Simulation summary

compound; method; remark; result
crystalline TaN gate on a-ZrO₂, interfacial oxygen 7 nm⁻²; DFT (r2SCAN); a learned potential made the glass; work function of the metal surface exposed by separating the interface 6.487 eV
largely disordered AlCa gate on a-HfO₂, interfacial oxygen 7 nm⁻²; DFT (r2SCAN); a learned potential made the glass; work function of the metal surface exposed by separating the interface 2.941 eV
crystalline NbYC₂ gate on a-ZrO₂, interfacial oxygen 2 nm⁻²; DFT (r2SCAN); a learned potential made the glass; "work function of the metal surface exposed by separating the interface 4.197 eV; work per unit area to separate the interface without relaxation 3.675 J/m²"
largely disordered CdNb gate on a-HfO₂, interfacial oxygen 7 nm⁻²; DFT (r2SCAN); a learned potential made the glass; work function of the metal surface exposed by separating the interface 4.545 eV
PdZr gate on a-HfO₂; DFT (r2SCAN); a learned potential made the glass; "work function of the metal surface exposed by separating the interface 3.463 eV; work per unit area to separate the interface without relaxation 3.331 J/m²"
PtW on amorphous Al2O3; DFT (r2SCAN); a learned potential made the glass; "work function of the metal surface exposed by separating the interface 4.763 eV; work per unit area to separate the interface without relaxation 1.882 J/m²"
crystalline TaAlC₂ gate on a-ZrO₂, interfacial oxygen 2 nm⁻²; DFT (r2SCAN); a learned potential made the glass; "work function of the metal surface exposed by separating the interface 4.913 eV; work per unit area to separate the interface without relaxation 3.621 J/m²"
crystalline MoNb on amorphous Al2O3 with 2 O/nm² between them; DFT (r2SCAN); a learned potential made the glass; "work function of the metal surface exposed by separating the interface 4.676 eV; work per unit area to separate the interface without relaxation 2.370 J/m²"
crystalline Pt gate on a-HfO₂, interfacial oxygen 2 nm⁻²; DFT (r2SCAN); a learned potential made the glass; "work function of the metal surface exposed by separating the interface 6.240 eV; work per unit area to separate the interface without relaxation 1.778 J/m²"
IrTi gate on a-Al₂O₃; DFT (r2SCAN); a learned potential made the glass; "work function of the metal surface exposed by separating the interface 3.563 eV; work per unit area to separate the interface without relaxation 2.646 J/m²"
V₃Co gate on a-HfO₂; DFT (r2SCAN); a learned potential made the glass; "work function of the metal surface exposed by separating the interface 3.864 eV; work per unit area to separate the interface without relaxation 3.518 J/m²"
crystalline NbTiN₂ gate on a-ZrO₂, interfacial oxygen 4.5 nm⁻²; DFT (r2SCAN); a learned potential made the glass; work function of the metal surface exposed by separating the interface 6.069 eV
crystalline PtRu gate on a-ZrO₂, interfacial oxygen 7 nm⁻²; DFT (r2SCAN); a learned potential made the glass; "work function of the metal surface exposed by separating the interface 6.481 eV; work per unit area to separate the interface without relaxation 1.833 J/m²"
crystalline Mo3TaN4 on amorphous HfSiO4 with 7 O/nm² between them; DFT (r2SCAN); a learned potential made the glass; work function of the metal surface exposed by separating the interface 5.934 eV
crystalline TaZrN₂ gate on a-ZrO₂, interfacial oxygen 7 nm⁻²; DFT (r2SCAN); a learned potential made the glass; work function of the metal surface exposed by separating the interface 5.320 eV
Sc₃Pb gate on a-HfO₂; DFT (r2SCAN); a learned potential made the glass; "work function of the metal surface exposed by separating the interface 3.091 eV; work per unit area to separate the interface without relaxation 3.676 J/m²"